DFT results

Q: What does a learned potential, harmonic, on a structure that the potential relaxed and DFT didn't give for Fe1 Si11 Y20 [Amm2, orthorhombic] (element: Fe)?
A: The minimum optical mode frequency at Γ from a machine-learning force field (MLFF, imaginary modes negative) is -23 1/cm, the highest zone-centre mode wavenumber from an ML force field neglecting LO/TO splitting is 297 1/cm, the lowest phonon frequency at cell-doubling wavevectors from a machine-learning potential (negative if imaginary) is 20 1/cm, the frequency of the most unstable phonon mode with a machine-learned interatomic potential (negative, or 0 if all modes are stable) is -23 1/cm and the highest phonon frequency from a machine-learned interatomic potential is 297 1/cm.

Q: What does a learned potential, harmonic, on a structure that the potential relaxed and DFT didn't give for Bi1 C3 Zr4 [P63/mmc, hexagonal]?
A: The minimum optical mode frequency at Γ from a machine-learning force field (MLFF, imaginary modes negative) is 47 1/cm, the highest zone-centre mode wavenumber from an ML force field neglecting LO/TO splitting is 603 1/cm, the lowest phonon frequency at cell-doubling wavevectors from a machine-learning potential (negative if imaginary) is 25 1/cm, the frequency of the most unstable phonon mode with a machine-learned interatomic potential (negative, or 0 if all modes are stable) is 0 1/cm, the highest phonon frequency from a machine-learned interatomic potential is 617 1/cm and the average vibrational frequency calculated with a machine-learned force field is 312 1/cm.